Compound & Case & Functional & Remark & Vibrational frequency in the harmonic approximation [cm-1] & Harmonic band position after H → D exchange [cm-1] \\
\hline
α-cristobalite SiO2(101) with 4.9 single silanols per nm² & band of the C-C stretch of CH bonded to two C and Ru (the lower in wavenumber of 2 such; one mode per cell) at the reacting site before the step O-Ru(C5H5)* + H2O + H2O → O-Ru(OH)* + CpH + H2O (earlier: RuCp2 binds at O-H and loses Cp as CpH), 1.6 nm² cell & r²SCAN+rVV10 & such values missed their lab check in r2SCAN+rVV10 & 1119 & 1061 \\